Computed values

crystal & space group & theory & volume [Å³ per atom] \\
\hline
1T-CrTe$_{2}$ & #164 & PBE & 26.3 \\
Mn$_{3}$Os & #71 & r2SCAN & 13.8 \\